Calculations on the (10-14) surface of TiCrC2 in R-3m with r²SCAN yield an electron work function of 4.28 eV.
Calculations on a (112̄)-oriented HfSc₅N₄ surface in C2/m with PBEsol yield an electron work function of 2.74 eV.